Simulation summary

WMoS2Se2 (space group Pm), uniaxial [100] strain of +4.5%
functional: SevenNet-l3i5+D3(BJ) (machine-learned potential)
energy relative to the unstrained cell: 15.00 meV/atom
uniaxial stress, positive in tension: 5.873 GPa

LaCuOSe (space group P4/nmm), +2% biaxial strain in (110), no Poisson relaxation
functional: MACE-MPA-0 (machine-learned potential)
energy relative to the unstrained cell: 7.247 meV/atom
mean in-plane stress, positive in tension: 3.034 GPa

WSeTe (space group P6_3mc), (0001) biaxial strain, ε = -1.5%
functional: PBE+D3(BJ)
energy relative to the unstrained cell: 6.192 meV/atom
mean in-plane stress, positive in tension: -3.100 GPa

MgCdAl4O8 (space group F-43m), +1.5% biaxial strain in the (001) plane
functional: SevenNet-0 (machine-learned potential)
energy relative to the unstrained cell: 2.422 meV/atom
mean in-plane stress, positive in tension: 2.506 GPa

NaLiNb2O6 (space group R3), (11-20) biaxial strain, ε = +1.5%
functional: MACE-MPA-0 (machine-learned potential)
energy relative to the unstrained cell: 2.857 meV/atom
mean in-plane stress, positive in tension: 2.459 GPa

HfZrSn2Se8, free-standing 2D crystal, uniaxial Δa/a0 = -2.4%, with a the shortest lattice vector
functional: optB88-vdW
remark: doubtful
energy relative to the unstrained cell: 4.168 meV/atom

ZnSe, (111) biaxial strain, ε = +3%
functional: Stillinger-Weber (force field)
energy relative to the unstrained cell: 15.26 meV/atom
mean in-plane stress, positive in tension: 3.677 GPa

Ru4GeSi3 (space group R3), +1.5% biaxial strain in the (0001) plane
functional: PET-OMAD-S+D3(BJ) (machine-learned potential)
energy relative to the unstrained cell: 7.129 meV/atom
mean in-plane stress, positive in tension: 5.874 GPa

Y2ScInN4 (space group R3m), (0001) biaxial strain, ε = -4.5%
functional: PET-OMat-S (machine-learned potential)
energy relative to the unstrained cell: 68.83 meV/atom
mean in-plane stress, positive in tension: -19.52 GPa

Sn4SSe2Te (space group Pmm2), (001) biaxial strain, ε = +1%
functional: PBEsol
energy relative to the unstrained cell: 1.468 meV/atom
mean in-plane stress, positive in tension: 0.989 GPa

TlI-type SnS, (100) biaxial strain, ε = -1%
functional: PBE
energy relative to the unstrained cell: 1.130 meV/atom
mean in-plane stress, positive in tension: -0.554 GPa

WS2, sheet, -1.5% biaxial strain in its plane
functional: Stillinger-Weber (force field)
energy relative to the unstrained cell: 6.426 meV/atom
mean in-plane stress, positive in tension: -2.511 N/m

WMoS4 (space group R3m), -2.4% biaxial strain in the (0001) plane
functional: MACE-MPA-0+D3(BJ) (machine-learned potential)
energy relative to the unstrained cell: 24.43 meV/atom
mean in-plane stress, positive in tension: -9.791 GPa

SnSiO4 (space group P2), -4.5% uniaxial strain along [010], other dimensions held
functional: PET-OMAD-S+D3(BJ) (machine-learned potential)
energy relative to the unstrained cell: 3.187 meV/atom
uniaxial stress, positive in tension: -1.756 GPa

TiTaRuCu (space group F-43m), (001) biaxial strain, ε = -0.8%
functional: PET-OMAD-S (machine-learned potential)
energy relative to the unstrained cell: -0.269 meV/atom
mean in-plane stress, positive in tension: 0.367 GPa

GeSi2O6 (space group C222), uniaxial [010] strain of +0.5%
functional: PBEsol
energy relative to the unstrained cell: 0.037 meV/atom
uniaxial stress, positive in tension: 0.413 GPa